Calculated properties

amorphous Si3N4 with 4.3 NH2 and 4.3 NH per nm², reaction [C2H3O2]* + Ru(EtCp)(NC4H4) → EtCp* + [C2H3O2]Ru(NC4H4) (Ru(EtCp)(NC4H4) = (ethylcyclopentadienyl)(pyrrolyl)ruthenium) at a full inhibitor layer of acetic acid (bound by AcOH + NH2* → C2H3O2* + NH3; 4.3 per nm²), less one molecule per cell,, 1.16 nm² cell, gas at 10 Pa by transition-state theory on rev-vdW-DF2//r2SCAN+rVV10 (remark: not checked against measurements; from a constrained structure, not a true saddle; its edge-sharing tetrahedra may be unusually reactive; one patch of a glass that a learned potential made; the slab has a lower form; with estimated vibrations) -> log10 of the forward rate constant from the adsorbed state (s⁻¹) at 250 °C -37.6
OH-covered amorphous SiO2 (4.1 nm⁻²), etch step (*O)2SiF(OH) + HF(g) + H2O(g) → (*O)SiF2(OH) + *OH + H2O(g) (HF breaking the Si-O back bond, with H2O as the proton's relay), initial bond lengths at one Si site: Si–F 1.59 Å, Si–O 1.59, 1.61, 1.63 Å, cell area 1.45 nm² by transition-state theory on ωB97M-V//r2SCAN+rVV10 with a CCSD(T) cluster correction (remark: r2SCAN+rVV10 missed its lab check on barriers; one patch of a glass that a learned potential made; one site of one small amorphous model; the products lie above the transition state; the reference surface relaxed to a lower form; the surface is metastable, as it has a lower form) -> log10(k/s⁻¹) from an intermediate at 25 °C 8.9, log10(k/s⁻¹) from an intermediate at 250 °C 11.2
subsurface interstitial B under the Al-terminated θ-CuAl2(001) surface, 1.4 B atoms/nm², most stable site up to 2.15 Å deep by r2SCAN+rVV10 on rescaled rev-vdW-DF2 geometries (remark: the same calculation in rev-vdW-DF2 missed its lab check on pure metals) -> ΔE_abs for BH3(g) → B(abs) + 3/2 H2(g) (negative if exothermic) 0.42 eV, E − E(B on surface) 0.52 eV
ordered Hf0.5Zr0.5O2 (space group Pc, monoclinic), H_i–C_O complex, polar orthorhombic phase, Hf and Zr in alternate (001) planes, charge 0, spin 1/2, on the O site with 2 Hf and 1 Zr at a mean 2.11 Å, about C1 symmetry, nucleus: Hf with 6 O at 2.07 to 2.23 Å, 1 C at 2.15 Å and 1 H at 2.54 Å, 2.15 Å from the atom with the most spin by HSE06 (remark: this charge is never the stable one; the isotropic part lacks core polarization) -> smallest-magnitude principal value of the ¹⁷⁷Hf hyperfine tensor -21.7 MHz, hafnium-177 hyperfine interaction tensor eigenvalue with the middle absolute value -25.5 MHz, ¹⁷⁷Hf principal hyperfine coupling constant (largest in magnitude) -26.2 MHz
clean amorphous InGaZnO4 surface, C atom (in C2H5O; bonded to 2 H, O and C) of reacted Si(OEt)4 (split into C6H15O3Si (on O and Zn) and C2H5O (on Zn)), adsorbate coverage of 0.86 per nm² by r2SCAN ΔSCF on r2SCAN+rVV10 geometries (remark: its lab check passed, but had no case like this; one small patch, and a learned potential made the glass; other products may be lower) -> C 1s binding energy (referenced to the vacuum level of the adsorbate-free surface, calibrated to one measured line) 291.87 eV
Rh (space group Fm-3m, cubic), freestanding 0.4-nm-thick (110)-oriented thin film, 3-layer slab at 300 K, current in the [001] direction by r2SCAN (remark: not checked against measurements; magnetic here, unlike the bulk, perhaps spuriously; functionals differ widely on its moments) -> G_ball/W 7.97 G₀/nm, ballistic Landauer conductance per cross-sectional area G/A 1.53 ×10¹⁵ S/m², ballistic conductance per area normalized to the bulk value 0.644, (σ/τ)/(σ/τ)_bulk at equal constant τ 0.400, G↑/(G↑ + G↓) in the ballistic limit (↑ = majority spin) 59 %
amorphous In-Zn mixed oxide with a molar In-to-Zn ratio of 1:5, O atom (bonded to 1 In and 3 Zn; 3.48 Å from the defect) at an O vacancy holding one H (charge -1; as H on metal; the missing O was bonded to 4 Zn; nearest metals Zn at 1.8 Å, Zn at 1.9 Å, Zn at 2.2 Å, Zn at 2.8 Å and Zn at 3.4 Å) by r2SCAN (remark: such values missed their lab check; a learned potential made the glass; it may ionize in a larger cell; metals trap two of the electrons, and in HSE06 such forms are almost never as stable as charge +1) -> C_Q(¹⁷O) 0.94 MHz, EFG asymmetry parameter η 0.82
graphene-supported Re_3 cluster, most stable flat-lying geometry by r2SCAN+rVV10 (remark: the flat form isn't level) -> d_min(Re-Re) in the cluster 2.21 Å, nearest-neighbour distance to surface C 2.17 Å, net atomic charge summed over the cluster, Bader method 0.93 e, m_s of the cluster (Hirshfeld, net) 1.6 Bohr magnetons, adhesion energy relative to the free cluster frozen in its supported geometry (positive = bound) 1.85 eV
CH2CHNH2 on the Ni/Si-terminated NiSi(010) surface (b < a < c setting) by detailed balance with unit sticking on RPBE//rev-vdW-DF2 (remark: the same calculation in rev-vdW-DF2 missed its lab check on binding energies) -> log10 of the desorption rate constant in s⁻¹ at 200 °C 5.6, log10 of the desorption rate constant in s⁻¹ at 300 °C 7.9, log10 of the desorption rate constant in s⁻¹ at 400 °C 9.6
gaseous IrO2Br2, name: dibromodioxoiridium by r2SCAN-D4//ωB97X-D3(BJ) (remark: not checked against measurements) -> adiabatic ionization energy 9.33 eV, EA (vertical) 2.80 eV, electron affinity (adiabatic) 3.89 eV, anion VDE 4.50 eV
marcasite-type CuSe2, relaxed using the r2SCAN functional, c the shortest axis and b the longest by PBEsol -> Sharvin conductance per unit area through the (111) plane 0.570 ×10¹⁵ S/m²
the gas-phase protolysis MoO2Br2 + N2H4 → MoO2(NH2NH)Br + HBr by transition-state theory with Eckart tunneling on PW6B95-D3(BJ)//ωB97X-D3(BJ) (remark: the same calculation in ωB97M-V missed its lab check on rates) -> log10 of the high-pressure-limit rate constant (cm³ molecule⁻¹ s⁻¹) at 100 °C -17.3, log10 of the high-pressure-limit rate constant (cm³ molecule⁻¹ s⁻¹) at 200 °C -16.9, log10 of the high-pressure-limit rate constant (cm³ molecule⁻¹ s⁻¹) at 300 °C -16.6, log10 of the high-pressure-limit rate constant (cm³ molecule⁻¹ s⁻¹) at 400 °C -16.3